We ran ωB97X-D3(BJ) on the reactant complex of the gas-phase protolysis HfCl4 + HN(CH3)2 → Hf(N(CH3)2)Cl3 + HCl (singlet) and found that its r_Hf–Cl (bond cleaved in the reaction) is 2.35 Å, its Hf-Cl Mayer bond order (bond broken by the reaction) is 1.06, its r_H–N (bond cleaved in the reaction) is 1.02 Å, its H-N Mayer bond order (bond broken by the reaction) is 0.94, its r(Hf–N) for the bond made in the reaction is 2.41 Å and its MBO of the Hf–N bond that forms in the reaction is 0.39.
We ran ωB97X-D3(BJ) on the pre-reaction complex of the gas-phase protolysis Hf(CH3O)Cl3 + CH3OH → Hf(CH3O)2Cl2 + HCl (spin multiplicity 1) and found that its r_Hf–Cl (bond cleaved in the reaction) is 2.39 Å, its Hf-Cl Mayer bond order (bond broken by the reaction) is 0.94, its r_H–O (bond cleaved in the reaction) is 0.97 Å, its H-O Mayer bond order (bond broken by the reaction) is 0.94, its r(Hf–O) for the bond made in the reaction is 2.32 Å and its MBO of the Hf–O bond that forms in the reaction is 0.32.